[DFT (r2SCAN)] CsKSeF6 in P312: computed Eg = 4.9 eV